monoclinic HfO2 (P21/c), Si on Hf's site next to Si on Hf's site, net spin 0 μB at charge 0 and 1 μB at charge -1 by DFT (r2SCAN) (remark: one charge is never the lowest (negative U); such energies were too low in their lab check) -> Franck-Condon photoionization energy for electron release from charge -1 2.85 eV
Si (silicon), substitutional tin atom complexed with a substitutional zinc atom (SnSi–ZnSi), net spin 1 μB at charge -1 and 0 μB at charge -2 by DFT (r2SCAN) (remark: such energies were too low in their lab check) -> Franck-Condon photoionization energy for electron release from charge -2 0.16 eV, vertical emission energy for radiative hole capture at charge state -2 0.62 eV
anatase titanium dioxide (I4<sub>1</sub>/amd), nitrogen-on-oxygen substitution (NO), net spin 0 μB at charge +7 and 1 μB at charge +6 by DD-r2SCAN (remark: it has rearranged away from the named sites; the same atoms are lower as another defect; one charge is never the lowest (negative U); an unsure charge correction; the host also self-traps holes; such values missed their lab check) -> E<sub>opt</sub> (vertical), hole photoionization to the valence band from charge +7 3.68 eV
α-quartz silica (P3<sub>2</sub>21), sulfur-on-oxygen substitution complexed with a zirconium-on-silicon substitution (SO–ZrSi), net spin 1 μB at charge -1 and 0 μB at charge -2 by DFT (r2SCAN) (remark: it has rearranged away from the named sites; such energies were too low in their lab check) -> Franck-Condon photoionization energy for electron release from charge -2 2.41 eV, vertical emission energy for radiative hole capture at charge state -2 4.19 eV